HSE06-D3(BJ)//r2SCAN+rVV10 predicts that the reaction H(g) + NH2* → NH* + H2(g) (abstraction by a radical) at a surface C atom on otherwise H-covered 4H-SiC(000-1) (a neighbouring C bears H, 0.98 nm² cell) (remark: not checked against measurements) has an adsorption energy E<sub>ads</sub> of the reactant (negative = exothermic) of 0.01 eV, an energy of reaction ΔE<sub>r</sub> (reactants and products both separated) of -0.42 eV, a reaction energy ΔE<sub>r</sub> before product desorption, referenced to the separated reactants of -0.51 eV and an energy cost of releasing the product molecule from the surface into the gas phase of 0.09 eV.

ωB97M-V//ωB97X-D3(BJ) predicts that the decomposition of gaseous AlCl(NH3)⁻ (loosely associated fragments) into neutral Al(NH3) and the Cl⁻ anion (remark: not checked against measurements; a structure keeps a stray imaginary mode; the ion is at best metastable; a dipole-bound anion wouldn't show in this basis) has a dissociation energy at 0 K of 1.46 eV.

rev-vdW-DF2//r2SCAN+rVV10 gives TiCl4 adsorbed on Cu<sub>2</sub>O(100) model of the Cu native oxide, with 5.6 bridging OH sites per nm² (1.43 nm² cell) (remark: not checked against measurements; includes a rearrangement of the surface) a molecular adsorption energy, E(surface + molecule) − E(surface) − E(molecule) of -0.93 eV.

r2SCAN gives an O vacancy with added H near the interface of Al2O3 on GaN(0001) (0.8 Å into the amorphous Al2O3 from interface 1, the Ga face, (0001), of GaN against Al2O3) (remark: one site in one model; a lower structure may be missing; includes a wider rearrangement of the stack; not checked against measurements) a binding energy (positive if bound) relative to interstitial H 5.1 Å into the amorphous Al2O3 (Fermi level at mid-gap of GaN) of -0.05 eV.

HSE06 on r2SCAN geometries gives an O atom (bonded to 1 In and 2 Ga; 3.97 Å from the defect) (the lower in coupling of 2 such) at interstitial H (charge +1; as a hydroxyl; nearest metals Zn at 2.3 Å, Zn at 2.4 Å, In at 2.5 Å, Ga at 2.7 Å and Ga at 3.4 Å) in amorphous InGaZnO4 of low density (5.53 g/cm³) (remark: such values missed their lab check; a learned potential made the glass) an oxygen-17 quadrupolar coupling C_Q of 5.64 MHz.

r2SCAN+rVV10 gives the antipolar Pbca phase of HfO<sub>2</sub> (clamped to the polar phase's (011) plane at +1% biaxial strain, in its own lowest orientation) a Q<sub>Bader</sub>(Hf), mean of 2.73 e and a Q<sub>Bader</sub>(O), mean of -1.37 e.

r2SCAN+rVV10//rev-vdW-DF2 predicts that Al(C2H5)2(acac) adsorbed on Al-terminated θ-CuAl2(001) (acac: acetylacetonate) (remark: the same calculation in rev-vdW-DF2 missed its lab check) has a binding energy to the surface (negative if bound) of -2.04 eV and a formation energy ΔE<sub>f</sub> with respect to solid aluminum and gaseous CH<sub>4</sub>, H<sub>2</sub>O and H<sub>2</sub> of 5.10 eV.

RPBE predicts that diffusion of the Co vacancy along the Σ5 (310)[001] symmetric tilt grain boundary in fluorite CoSi2 (remark: not checked against measurements) has an activation energy for migration along [001] of 2.43 eV, an activation energy for migration along [1-30] of 3.12 eV, a minimum migration barrier over directions, relative to the bulk value of 0.11 eV and a migration barrier in the easiest direction minus the bulk's, plus the segregation energy of -0.96 eV.

RPBE-D3//r2SCAN+rVV10 gives BF<sub>3</sub> on a Si(100)-(2×1) slab whose dimer atoms each carry one F (coverage 0.85 per nm², intact) (remark: not checked against measurements) a ΔE<sub>ads</sub> (negative means binding) of -0.04 eV.

r2SCAN+rVV10 gives the perovskite polymorph of LaAlO<sub>3</sub> ((111) film at +2% biaxial strain, space group R-3c) (remark: not checked against measurements) an average length of the bonds to lanthanum of 2.658 Å, a minimum bond length around La of 2.529 Å, an effective co-ordination number of lanthanum of 11.0, a maximum La displacement from the ideal position of 0.00 Å, an average length of the bonds to aluminum of 1.920 Å and a minimum bond length around Al of 1.920 Å.

r2SCAN predicts that an extra H atom in amorphous Ti60Ni40 (in one cell, at the highest saddle of the easiest endless path, with nearby atoms Ni 1.59, Ti 1.87, Ti 1.97, Ti 1.97 Å away) (remark: a learned potential made the glass) has a QTAIM charge on H of -0.59 e, an approximate V̄_H per atom of 3.0 Å^3, a change in the cell's magnetic moment on adding H of 0.12 μB and a Δr<sub>max</sub> over all host atoms (found for Ti) of 0.13 Å.

rev-vdW-DF2 gives the elementary step cyclo[C(CH(CH<sub>3</sub>)<sub>2</sub>)CH<sub>2</sub>CH<sub>2</sub>CH(CH<sub>3</sub>)CH<sub>2</sub>CH<sub>2</sub>]* -> cyclo[C(CH(CH<sub>3</sub>)<sub>2</sub>)CH<sub>2</sub>CH<sub>2</sub>CH(CH<sub>3</sub>)CH<sub>2</sub>CH]* + H* on the Ru(10-15) surface (remark: not checked against measurements) a reaction energy with each species adsorbed separately of -0.71 eV.

r2SCAN+rVV10//rev-vdW-DF2 gives a layer of CO adsorbed on the (001) face of beta-Mo<sub>2</sub>N terminated by both molybdenum and nitrogen (1.08 nm² cell) (remark: not checked against measurements; the surface itself rearranges; a forced packing, past saturation) an average chemisorption or physisorption energy per adsorbate at 16.7 per nm², negative if bound of -0.91 eV.

PBEsol on rescaled r2SCAN geometries gives a suspended 0.63 nm diameter [110]-oriented nanowire of Ir (space group Fm-3m) (6 atoms per repeat) (remark: the relaxation wasn't fully converged; functionals differ widely on its moments) an electronic density of states at the Fermi energy, N(E<sub>F</sub>) of 2.27 states/(eV atom).

rev-vdW-DF2 gives CH<sub>2</sub>CNHCH<sub>2</sub> adsorbed on CoSi(100) exposing both Co and Si atoms (remark: this method missed its lab check) a ΔE<sub>f</sub> (vs. CH<sub>4</sub>(g), NH<sub>3</sub>(g), H<sub>2</sub>(g)) of 3.09 eV.

HISS + transition-state theory with a kT/h prefactor predicts that a regular Al-O bond near the interface of Al2O3 on Ga-terminated GaAs(001) (1.2 Å into the amorphous Al2O3 from interface 1, the upper cation-terminated (001) face of GaAs against Al2O3, total charge 0, reaction: Al-O + HF → Al-F + H-O) (remark: one path at one site in one model; the bonds that change differ from those named; may include a change elsewhere in the stack; not checked against measurements) has a log10 of the ZPE-corrected reverse rate constant in s⁻¹ at 125 °C of -9.0 and a log10 of the ZPE-corrected reverse rate constant in s⁻¹ at 400 °C of 0.2.

HSE06 gives Hf on the Al site in wurtzite AlN (space group P6<sub>3</sub>mc) (in its lowest form at each charge) (remark: not checked against measurements) a ΔE<sub>f</sub> (q = +1, E<sub>F</sub> = E<sub>VBM</sub>) at a hydrostatic volume change ΔV/V<sub>0</sub> = -1.5% of 160 meV, a ΔE<sub>f</sub> (q = +1, E<sub>F</sub> = E<sub>VBM</sub>) at a hydrostatic volume change ΔV/V<sub>0</sub> = +1.5% of -155 meV, a change in defect formation energy at -2% biaxial strain in the (001) plane for charge state +1, with the Fermi level at the VBM of 231 meV, a change in defect formation energy at +2% biaxial strain in the (001) plane for charge state +1, with the Fermi level at the VBM of -237 meV, a strain-induced shift in formation energy for the lowest-energy defect orientation, uniaxial stress along [100], -1% strain, q = +1, E<sub>F</sub> = E<sub>VBM</sub> of 36 meV and a strain-induced shift in formation energy for the lowest-energy defect orientation, uniaxial stress along [100], +1% strain, q = +1, E<sub>F</sub> = E<sub>VBM</sub> of -41 meV.

r2SCAN+rVV10//rev-vdW-DF2 predicts that the CH<sub>3</sub>NCH<sub>2</sub> adsorbate on a Ni/Si-terminated NiSi(010) slab (bulk axes b < a < c) (remark: the same calculation in rev-vdW-DF2 missed its lab check on binding energies) has a ΔG of adsorption at 200 °C and a pressure of 10 Pa, harmonic adsorbate model of -1.42 eV, a ΔG of adsorption at 300 °C and a pressure of 10 Pa, harmonic adsorbate model of -1.14 eV and a ΔG of adsorption at 400 °C and a pressure of 10 Pa, harmonic adsorbate model of -0.87 eV.

LAK on r2SCAN geometries predicts that a Ga atom (bonded to 5 O at 1.88 to 2.03 Å) in amorphous form of Ga<sub>2</sub>O<sub>3</sub> (defect-free, quenched sample 1) (remark: such values missed their lab check; a learned potential made the glass) has a nuclear quadrupole coupling constant C_Q of ⁷¹Ga of 9.3 MHz.

RPBE//rev-vdW-DF2 predicts that NbF<sub>3</sub>* → NbF<sub>2</sub>* + F* on the Si-terminated NbSi<sub>2</sub>(10-12) surface (remark: this method puts whole depositions too far uphill; the surface itself rearranges) has a reaction energy with each species adsorbed separately of -0.20 eV.

r2SCAN gives an O vacancy holding one H (charge 0; as H on metal; the missing O was bonded to 3 Ga; nearest metals Ga at 1.8 Å, Ga at 1.9 Å, Ga at 2.2 Å, Ga at 3.3 Å and In at 3.9 Å) in In-Ga-O in the amorphous phase (In:Ga at. ratio 1:5) (remark: not checked against measurements; a learned potential made the glass; the structure isn't a minimum in HSE06; this form is never the stable one in HSE06) an rms width of the whole ESR spectrum from In, Ga and H hyperfine coupling of 561.5 mT, an rms EPR linewidth ΔB<sub>rms</sub> (whole pattern, In, Ga and H hyperfine structure, top-contributing nucleus left out) of 14.7 mT and a fractional spin participation ratio in a supercell of approximately 180 atoms of 0.031.

r2SCAN+rVV10//rev-vdW-DF2 predicts that the reaction 2 RuAl(s) + Ru(tmm)(CO)3(g) → Al2O3(s) + 3 Ru(s) + 11/2 C(s) + 3/2 CH4(g) (tmm: trimethylenemethane) (remark: this method missed its lab check, putting depositions too far uphill) has an electronic reaction energy ΔE<sub>r</sub> of -11.76 eV, a free energy change of the reaction at 200 °C, 1 bar of each gas of -11.20 eV, a free energy change of the reaction at 300 °C, 1 bar of each gas of -11.08 eV and a free energy change of the reaction at 400 °C, 1 bar of each gas of -10.95 eV.

r2SCAN-D4//ωB97X-D3(BJ) predicts that the gas-phase reaction WF6 + SiH3NHSiH3 → W(N(SiH3)2)F5 + HF (second reactant: a molecular model of an imide bridge; surface modeled: silicon nitride) (remark: not checked against measurements) has an enthalpy of the singlet transition state relative to the separated reactants at 298 K of 99.3 kJ mol⁻¹.

LC-ωPBE-D3(BJ)/SMD//B3LYP-D4 with no outer waters predicts that the aqueous half-reaction [MoOF2(OH)(H2O)2] + H⁺ + e⁻ ⇌ [MoF2(OH)2(H2O)2] (remark: the same calculation in ωB97M-V/SMD missed its lab check; the method's mean absolute error on like measurements is 0.44 V; a structure keeps a stray imaginary mode) has a standard redox potential (vs. SHE) of -0.07 V.

r2SCAN+rVV10 gives a polar Pca2_1 Hf<sub>0.5</sub>Zr<sub>0.5</sub>O<sub>2</sub>(001) slab between the Ti faces of two TiN(111) electrodes shorted together (10 cation planes thick, ordered alloy, rock-salt TiN strained to fit the film, abrupt single-domain model, polarization counted from cubic fluorite) (remark: this method missed its lab check; includes any change in the interface's bonding) a switching-induced shift of the electron injection barrier (P away from minus toward the electrode) of 0.36 eV, a Δφ<sub>Bn</sub> on switching P from pointing toward the electrode to pointing away from it, scaled to the thick-film limit of 0.39 eV and an effective screening length λ of 0.032 Å.

one-shot HSE06 on r2SCAN+rVV10 orbitals and geometries gives a free-standing (111) film of 5 cation layers cut from polar orthorhombic (Pca21) ZrO2 (polar axis c, at -3% biaxial strain, with 1 × (OH⁻ added on the positive face and H⁺ added on the negative face) per 43 Å² cell) (remark: not checked against measurements; rough, as the bare film leaves this phase) a H<sub>2</sub>O uptake energy of the bare film, normalised to the number of charge pairs placed on its faces (negative if favourable) of -1.111 eV.

ωB97X-D3(BJ) gives the gas-phase silylation TaBr5 + SiHCl3 → Ta(SiCl3)Br4 + HBr an activation entropy ΔS‡ at 298 K and 1 bar for the singlet pathway from isolated reactants of -180.6 J/(mol K) and a zero-point vibrational energy contribution to the enthalpy of activation from separated reactants along the singlet path of -4.5 kJ mol⁻¹.

r2SCAN+rVV10//rev-vdW-DF2 predicts that Mo((CH3)3CN)(N(CH3)2)2 adsorbed on Si-terminated tetragonal MoSi2(112) (remark: the same calculation in rev-vdW-DF2 missed its lab check) has a formation energy ΔE<sub>f</sub> with respect to solid molybdenum and gaseous CH<sub>4</sub>, NH<sub>3</sub> and H<sub>2</sub> of 4.54 eV.

ωB97M-V//ωB97X-D3(BJ) gives the gas-phase dissociative electron attachment e⁻ + GaMePh → GaPh⁻ + CH3 (remark: not checked against measurements) a thermochemical threshold E<sub>th</sub>(0 K) of 1.21 eV.

r2SCAN on r2SCAN+rVV10 geometries predicts that a Si atom (in C3H9Si; bonded to 3 C, and to O of the surface) of reacted SiMe3(OMe) (split into C3H9Si (on O) and CH3O (on Mo)) on Mo(110)-(2×1) with 0.5 ML of O in threefold hollow sites (coverage 0.89 per nm²) (remark: other products may be lower) has a net Bader charge of the silicon atom in the ground state of 2.88 e, a Q<sub>Bader</sub> of Si (final state, incl. core-hole charge) of 2.19 e and an increase in the adsorbate's Bader electron population with the core hole (an overestimate of the charge transfer) of 0.43.

PBE0-D3(BJ)//ωB97X-D3(BJ) gives the splitting of a free SiF(OH)<sub>3</sub> molecule into neutral Si(OH)<sub>3</sub> and F fragments (remark: not checked against measurements) a BDE at 0 K of 6.77 eV.

LAK on r2SCAN geometries predicts that a Zn atom (bonded to 4 O; to 3 O without the defect; 3.69 Å from the defect) at interstitial H (charge -1; as H on metal; nearest metals Zn at 1.7 Å, Zn at 1.8 Å, Ga at 2.2 Å, Zn at 2.9 Å and Zn at 3.1 Å) in a-In–Ga–Zn–O with cation ratio In:Ga:Zn = 1:1:2 (remark: such values missed their lab check; a learned potential made the glass; usually not the lowest form at this charge; includes a lasting rearrangement of the glass) has a ⁶⁷Zn quadrupole coupling constant (C_Q) of -22.5 MHz.